Calculated properties

At the ωB97X-D3(BJ) level, the gas-phase ligand exchange Cu(hfac)(vtms) + BH3 → CuH(vtms) + BH2OC(CF3)(CHC(CF3)(O)) (hfac: hexafluoroacetylacetonate, vtms: vinyltrimethylsilane, SiC5H12) shows a Cu-H distance (new bond in the first product) of 1.53 Å, a Cu-H Mayer bond order (new bond in the first product) of 0.97, a Hirshfeld charge on the Cu in the first product of 0.21 e, a B-O distance (new bond in the second product) of 1.55 Å, a B-O Mayer bond order (new bond in the second product) of 1.52 and a Hirshfeld charge on the B in the second product of 0.09 e.
At the r2SCAN ΔSCF on r2SCAN+rVV10 geometries level, an Al atom (bonded to O and 2 C, and to Ge of the surface) of intact adsorbed AlMe2(OiPr) on bare Ge(100), with buckled dimers (p(2×2)) (coverage 0.78 per nm²) (remark: its lab check passed, but had no case like this; its calibration, in a metal, may not carry over) shows a core-level Al 2p3/2 binding energy (from the vacuum level of the adsorbate-free surface, calibrated to one measured line) of 77.61 eV.
According to optB88-vdW on rev-vdW-DF2 geometries, an ordered monolayer of the sulfonic acid C8H18O3S (R-SO3H → RSO3* + H*, R = octyl, H* on a surface anion) on bare tetragonal SrTiO3(001), TiO2-ended (2.2 molecules per nm², 2 per cell) (remark: this kind of calculation missed its lab check; such changes were mostly too negative) has a change in work function on coating (the step in the vacuum level, with no band bending) of -0.07 eV.
According to HSE06, C on Si's site near the interface of SiO2 on 4H-SiC(1-100) (0.3 Å into the 4H-SiC from interface 2, at a site bonded to 3 C + 1 O) (remark: one site in one model; this method missed its lab check) has an effective correlation energy U (charge 0) of 3.41 eV and an effective correlation energy U (charge -1) of -0.11 eV.
At the r2SCAN on r2SCAN+rVV10 geometries level, a free-standing (101) film of 6 cation layers cut from tetragonal (P42/nmc) Hf0.5Zr0.5O2 (indexed on a 3.6 × 3.6 × 5.2 Å cell, Hf and Zr in alternate planes, bare, doped with 1 N for O and 1 F for O per 45 Å² cell, dopants in the second cation layer) (remark: the same calculation in r2SCAN+rVV10 missed its lab check; the doped film is only metastable; the doped film is only metastable with the dopants in the middle) shows a segregation energy from the film's middle (negative if favorable) of -0.489 eV per N.
According to r2SCAN, a Zn atom (bonded to 4 O; 3.87 Å from the defect) at an O vacancy (charge 0; the missing O was bonded to 2 In and 1 Zn; nearest metals In at 2.0 Å, In at 2.1 Å, Zn at 2.6 Å, Zn at 2.8 Å and Zn at 3.4 Å) in amorphous In-Zn oxide (In:Zn = 1:3) (remark: not checked against measurements; a learned potential made the glass; it may ionize in a larger cell; with the core hole its sign may differ) has an initial-state Zn 1s binding-energy shift (relative to its element's mean in the defect-free film) of 0.19 eV and an initial-state Zn 1s binding-energy shift (relative to the same atom without the defect) of 0.12 eV.
At the level of a collision-limit estimate on r2SCAN-D4//PBE0-D3(BJ), the gas-phase reaction Hf(NCO)(OMe)3 → Hf(OMe)3 + NCO (remark: not checked against measurements) shows a log10 of an upper bound on the high-pressure rate constant in s⁻¹ (200 °C) of -37.0, a log10 of an upper bound on the high-pressure rate constant in s⁻¹ (300 °C) of -27.1 and a log10 of an upper bound on the high-pressure rate constant in s⁻¹ (400 °C) of -20.1.
According to PBEsol, wurtzite AlN with 2.08% of the anions replaced by As (Al₄₈N₄₇As supercell, zero stress, monodomain) (remark: not checked against measurements) has a piezoelectric constant e33 of 1.60 C/m², a piezoelectric constant e31 of -0.62 C/m², a piezoelectric constant e15 of -0.34 C/m² and a piezoelectric constant e31,f of a clamped film of -1.11 C/m².
At the PBEsol ΔSCF on HSE06 geometries level, an N atom (bonded to 1 Al at 1.90 Å and 3 Ga at 1.95 to 1.97 Å; 3.9 Å from the defect's centre; 5.9 Å into the Al0.25Ga0.75N from the interface at the N face (000-1) of Al0.25Ga0.75N) at interstitial H (charge -1; 4.5 Å into the Al0.25Ga0.75N from the interface at the N face (000-1) of Al0.25Ga0.75N) in a stack of SiO2 on the polar faces of Al0.25Ga0.75N (remark: atoms' shifts narrowly missed their lab check; one small model of the interface) shows a core-level N 1s binding-energy shift (relative to the mean line inside the Al0.25Ga0.75N without the defect) of -0.27 eV, an initial-state part of the N 1s shift (relative to the mean line inside the Al0.25Ga0.75N without the defect) of -0.27 eV and a final-state (screening) part of the N 1s shift (relative to the mean line inside the Al0.25Ga0.75N without the defect) of 0.00 eV.
At the r2SCAN level, a B-on-Mg substitution paired with a N-on-O substitution in MgO (magnesium oxide) (charge -2, C4v symmetry, local vibrational mode: the only one, mainly a stretch of B-N) shows a share of the mode's kinetic energy (on the defect's N) of 0.52, a share of the mode's kinetic energy (on the defect's B) of 0.47 and an angle of the motion from a ⟨100⟩ direction (for the defect's N) of 0 degrees.
According to HSE06, C on N's site next to Ca on Al's site in wurtzite AlN [P63mc] (charge +1, spin 1/2, about Cs symmetry, nucleus: N with 4 Al at 1.85 to 1.90 Å, 2.82 Å from the atom with the most spin, mean of 2 alike) (remark: this charge is never the stable one) has a principal ¹⁴N hyperfine value (smallest in size) of -0.02 MHz, a principal ¹⁴N hyperfine value (middle in size) of -0.04 MHz, a principal ¹⁴N hyperfine value (largest in size) of 10.3 MHz and a core-polarization part of the isotropic ¹⁴N hyperfine coupling of -3.29 MHz.
According to r2SCAN, an O atom (bonded to 2 In and 2 Zn; to 2 In and 1 Zn without the defect; 3.89 Å from the defect) at interstitial H (charge -1; as a hydroxyl; nearest metals Zn at 2.5 Å, In at 2.5 Å, Zn at 2.5 Å, Zn at 2.6 Å and In at 2.7 Å) in amorphous mixed oxide of indium, gallium and zinc in the atomic proportions 2:1:3 (remark: not checked against measurements; a learned potential made the glass; it may ionize in a larger cell; metals trap two of the electrons, and in HSE06 such forms are almost never as stable as charge +1; without the cell's charged background, about 0.2 eV higher per unit of positive charge; with the core hole its sign may differ) has an initial-state O 1s binding-energy shift (relative to its element's mean in the defect-free film) of -0.32 eV and an initial-state O 1s binding-energy shift (relative to the same atom without the defect) of -0.57 eV.
According to RPBE, an O-on-Se substitution paired with a vacant W site in 2H-tungsten diselenide (2H polytype, at the measured lattice, charge -3, Cs symmetry, local vibrational mode: the 2nd highest of 4, an asymmetric W-O-W stretch) has a harmonic wavenumber of 455 cm-1.
At the r2SCAN+rVV10 level, interstitial Mo in Al2SbAs [P-4m2] (an ordered alloy) shows a Bader charge of the Mo atom (defect charge +2) of 0.24 e, a Bader charge of the Mo atom (defect charge +1) of -0.07 e and a Bader charge of the Mo atom (defect charge 0) of -0.41 e.
According to RPBE//rev-vdW-DF2, the reaction Ni(Me-amd)2(g) + Si2H6(g) → NiSi2(s) + 2 HMe-amd(g) + 2 H2(g) (HMe-amd: N,N'-dimethylacetamidine, Me-amd: N,N'-dimethylacetamidinate) (remark: this method missed its lab check, putting depositions too far uphill) has an electronic reaction energy of -2.52 eV, a reaction free energy with each gas at 1 bar (200 °C) of -3.44 eV, a reaction free energy with each gas at 1 bar (300 °C) of -3.65 eV and a reaction free energy with each gas at 1 bar (400 °C) of -3.86 eV.
At the B3LYP-D4/C-PCM with no outer waters level, the aqueous [Mn(C₂H₄NO₂)₂(H₂O)₂] complex (distorted octahedral, sextet, ligand bound by 2 amine N and 2 carboxyl O; ligand, in any protonation state: glycinate) shows a highest harmonic wavenumber of 3835 cm-1.
According to CCSD(T)//ωB97X-D3(BJ), the gas-phase dissociative ionization e⁻ + TiF(NMe2) → TiF + NMe2⁺ (rearranged) + 2 e⁻ (remark: not checked against measurements) has a thermochemical threshold energy at 0 K of 9.53 eV.
According to r2SCAN, Se on As's site next to Si on As's site in zinc-blende GaAs [F-43m] (charge 0, Cs symmetry, local vibrational mode: the 3rd highest of 3, mainly a stretch of Ga-Si) has a share of the mode's kinetic energy (on the defect's Si) of 0.78, a share of the mode's kinetic energy (on a Ga 2.38 Å from the defect's Si) of 0.14, a share of the mode's kinetic energy (on a Ga 2.36 Å from the defect's Si) of 0.06 and an angle of the motion from a ⟨111⟩ direction (for the defect's Si) of 17 degrees.
According to DD-PBE0, H at an interstitial site in amorphous In-Ga-Mg oxide (In:Ga:Mg = 1:1:1 at. ratio) (average over samples) (remark: a learned potential made the glass; the activation energy is too high, to judge by measurements on In-Ga-Zn oxides) has a long-range migration barrier from the deepest site (charge +1) of 1.50 eV.
At the PBEsol at r2SCAN's lattice level, a B-on-Ga substitution paired with a N self-interstitial in GaN (gallium nitride) (charge -1, Cs symmetry, local vibrational mode: the 3rd highest of 10, shared by the defect's N and B) shows a harmonic wavenumber of 811 cm-1.
At the r2SCAN-D4//ωB97X-D3(BJ) level, the gas-phase protolysis Al(CH3)2Cl + PH3 → Al(CH3)2(PH2) + HCl shows a reaction enthalpy at 298 K of 123.7 kJ/mol.
According to rev-vdW-DF2, CH₃ adsorbed on the Ru(10-15) surface with 1.8 preadsorbed Cp ligands per nm² (in-plane cell area 1.69 nm²) (remark: this method missed its lab check on clean surfaces) has an adsorption energy (negative if bound) of -2.68 eV.
According to LAK on r2SCAN+rVV10 geometries, V-doped 2H-WS₂ (P63/mmc) with 3.12% of W sites substituted (5.7×10²⁰ cm⁻³) (bulk layered material, ordered neutral dopants, lattice constants fixed at pristine r2SCAN+rVV10 values, SOC neglected) (remark: not checked against measurements) has a calculated band gap of the undoped host of 1.193 eV.
At the PBEsol ΔSCF on HSE06 geometries level, a Si atom (bonded to 4 O at 1.57 to 1.74 Å; 2.3 Å from the defect's centre; 2.3 Å into the amorphous SiO2 from the interface) at interstitial H (charge +1; 1.2 Å into the amorphous SiO2 from the interface) in a stack of SiO₂ on strained Si₀.₇₅Ge₀.₂₅(110) lattice-matched in plane to Si (remark: atoms' shifts narrowly missed their lab check; one small model of the interface; the frozen core made Si's shifts 12% too large in test molecules) shows a core-level Si 2p binding-energy shift (relative to the same atom without the defect) of 1.23 eV, an initial-state part of the Si 2p shift (relative to the same atom without the defect) of 1.24 eV and a final-state (screening) part of the Si 2p shift (relative to the same atom without the defect) of -0.01 eV.
At the r2SCAN level, an O vacancy near the interface of amorphous Y2O3 on amorphous SiO2 (3.7 Å into the amorphous Y2O3 from interface 1, at a site bonded to 3 Y) (remark: one site in one model; a lower structure may be missing; the same calculation in HSE06 missed its lab check) shows an effective correlation energy U (charge +1) of 0.30 eV.
According to HSE06 ΔSCF on r2SCAN+rVV10 geometries, an N atom (in C4H13N2OSn; bonded to 2 C and Sn, and to Hf of the surface) of the adsorbed product of the step O-Sn(NMe2)3* + H2O → O-Sn(NMe2)2(OH)* + HNMe2 (earlier: Sn(NMe2)4 binds at O-H and loses NMe2 as HNMe2) on hydroxylated (-111) surface of monoclinic HfO₂ with 2.3 terminal and 2.3 bridging OH groups per nm² (surface coverage 0.76 nm⁻²) (remark: its lab check passed, but had no case like this; the product may have lower forms) has a core-level N 1s binding energy (from the vacuum level of the adsorbate-free surface, calibrated to one measured line) of 403.60 eV.
At the PBEsol with a finer k-mesh on r2SCAN+rVV10 geometries level, (001)-oriented polar orthorhombic Hf₀.₅Zr₀.₅O₂ (space group Pca2_1) between short-circuited (110)-oriented tungsten electrodes (8 cation planes thick, ordered alloy, bcc W strained to fit the film, abrupt single-domain model, polarization counted from cubic fluorite, with Ti in place of all the outermost cations at its top interface, at the bottom electrode) (remark: the same calculation in r2SCAN+rVV10 missed its lab check; includes any change in the interface's bonding) shows a change in the electron barrier on polarization switching (pointing away from the electrode minus toward it) of -0.44 eV.
According to PBEsol ΔSCF on r2SCAN+rVV10 geometries, a Si atom (in Cl4Si2; bonded to Cl and Si, and to N of the surface) of the adsorbed product of the step N-Si(SiCl3)Cl2* + H → N-Si(SiCl3)Cl* + HCl (earlier: Si2Cl6 binds at N-H and loses Cl as HCl; SiCl3 = trichlorosilyl) on β-Si₃N₄(0001) (6.0 NH₂/nm², 6.0 NH/nm²) (surface coverage 0.67 nm⁻²) (remark: its lab check passed, but had no case like this; the product may have lower forms; less sure, as electrons probably drifted into a level that the hole pulls down) has a core-level Si 2p3/2 binding energy (from the vacuum level of the adsorbate-free surface, calibrated to one measured line) of 105.30 eV and a core-level Si 2p3/2 binding-energy shift (relative to the substrate's own line) of 0.75 eV.
According to PBE0-D4//rev-vdW-DF2, solid Ga(C9H15O2)3 (C9H15O2 has SMILES CCCCC(C(C)=O)=C(C)[O-]) (molecular solid, space group: P-1, formula units per primitive cell: 2, packing: hypothetical, from the Co analog) (remark: the same calculation in rev-vdW-DF2 missed its lab check on differences between like compounds) has a static sublimation energy (no vibrations) of 168.9 kJ/mol, a sublimation enthalpy at 298 K (estimated as the static energy minus 2RT) of 163.9 kJ/mol and a D4 dispersion part of the static sublimation energy of 181.6 kJ/mol.
At the r2SCAN ΔSCF on r2SCAN+rVV10 geometries level, a surface Si atom (bonded to 3 Si, and to C of the adsorbate; 1.1 Å below the adsorbate-free surface's top heavy atom) beside reacted AlMe3 (split into C2H6Al (on Si) and CH3 (on Si)) on bare Si(111), with adatoms and rest atoms (2×2) (coverage 0.65 per nm²) (remark: its lab check passed, but had no case like this; the real surface's full reconstruction is left out; other products may be lower) shows a core-level Si 2p3/2 binding energy (from the vacuum level of the adsorbate-free surface, calibrated to one measured line) of 104.13 eV, a core-level Si 2p3/2 binding-energy shift (relative to the substrate's own line) of 0.06 eV, an initial-state part of the Si 2p3/2 shift (relative to the substrate's own line) of -0.18 eV and a final-state (screening) part of the Si 2p3/2 shift (relative to the substrate's own line) of 0.24 eV.
At the r2SCAN ΔSCF level, an In atom (neighbours O at 2.08, 2.10, 2.17, 2.18, 2.26 and 2.27 Å; nearest metal Zn at 3.01 Å; 2.6 Å from the defect) at interstitial H (charge +1; as a hydroxyl; nearest metals In at 2.6 Å, In at 2.6 Å, Zn at 2.7 Å, In at 2.8 Å and In at 3.3 Å) in amorphous mixed oxide of indium, gallium and zinc in the atomic proportions 10:1:1 (remark: not checked against measurements; a learned potential made the glass; without the cell's charged background, about 0.2 eV higher per unit of positive charge) shows a core-level In 3d binding-energy shift (relative to its element's mean in the defect-free film) of -0.25 eV.
According to r2SCAN, an O atom (bonded to 4 In; 2.81 Å from the defect) at an O vacancy (charge +2; the missing O was bonded to 3 In; nearest metals In at 2.3 Å, In at 2.3 Å, In at 2.4 Å, Zn at 3.1 Å and In at 3.6 Å) in amorphous In-Zn-O with In:Zn = 2:1 (remark: not checked against measurements; a learned potential made the glass; without the cell's charged background, about 0.2 eV higher per unit of positive charge; with the core hole its sign may differ) has an initial-state O 1s binding-energy shift (relative to its element's mean in the defect-free film) of 0.76 eV and an initial-state O 1s binding-energy shift (relative to the same atom without the defect) of 0.28 eV.